| compound | symmetry | case | method | remark | result |
|---|---|---|---|---|---|
| MgB2F8 | P-3m1 | - | PBE+D3(BJ) | doubtful | hole mass (harmonic mean over directions) 7.180 m_e |
| CuCNTe | #160 | - | PBEsol | - | hole mass (harmonic mean over directions) 0.316 m_e; shear modulus (Hill average) 14.13 GPa; Young's modulus (Hill average) 38.16 GPa; elastic constant C11 52.20 GPa; elastic constant C12 27.90 GPa |
| ZnSnO2 | #36 | at 1 GPa | rev-vdW-DF2 | - | hole mass (harmonic mean over directions) 0.669 m_e |
| TiZr2HfO8 | #21 | -3% uniaxial strain along [100] | PBEsol | doubtful | hole mass (harmonic mean over directions) 3.230 m_e |